Ca2Pt4ZnSn3 in P-4m2, neutral Zn interstitial, 30-atom cell, from the pure elements | GGA-PBEsol | E_f 1.01 eV
VRh2Ga in P4/mmm, neutral Ga-on-Rh antisite, 32-atom cell, from the pure elements | r²SCAN+SOC | E_f 1.10 eV
Ba2GaBi5 in No. 107, N_{i}^{×}, 32-atom simulation cell, with respect to the elemental phases | GGA-PBEsol | E_f 1.08 eV
HfMnPd14 in No. 123, v_{Pd}^{×} (site 2 of 5), 32-atom simulation cell, with respect to the elemental phases | SOGGA (remark: doubtful: it includes the strain energy of another functional's geometry) | E_f 1.52 eV
Ru3Ir2Cu2Al3 in P-1, neutral Al vacancy (8-fold site), 30-atom cell, from the pure elements | HSE (remark: doubtful: it includes the strain energy of another functional's geometry) | E_f 5.06 eV
Tl3In2I5 in No. 12, v_{I}^{×} (next to 1 In and 5 Tl), 30-atom simulation cell, with respect to the elemental phases | PET-OMAD-S (machine-learned potential) | E_f 2.19 eV
Y8SiAs4S3 in R-3m, neutral Ne interstitial, 32-atom cell, from the pure elements | PET-OMAD-S (machine-learned potential) | E_f 3.31 eV
Ti6Sn2O in P-3m1, neutral Ti vacancy, 27-atom cell, from the pure elements | r²SCAN+rVV10 | E_f 1.60 eV
HfVCo4 in No. 216, Va_{V}^{×}, 24-atom simulation cell, with respect to the elemental phases | optB86b-vdW (remark: doubtful: it includes the strain energy of another functional's geometry) | E_f 1.58 eV
KMnF2Cl2 in No. 12, v_{K}^{×}, 24-atom simulation cell, with respect to the elemental phases | vdW-DF-C09 (remark: not the ground state; doubtful: it includes the strain energy of another functional's geometry) | E_f 5.32 eV
BaPdAgSb2 in No. 129, v_{Ba}^{×}, 30-atom simulation cell, with respect to the elemental phases | OFR2 (remark: doubtful: it includes the strain energy of another functional's geometry) | E_f 4.28 eV
ordered W0.5Mo0.5S0.5Se1.5 in No. 11, S_{W}^{×}, 24-atom simulation cell, with respect to the elemental phases | r²SCAN (remark: doubtful: it includes the strain energy of another functional's geometry) | E_f 5.52 eV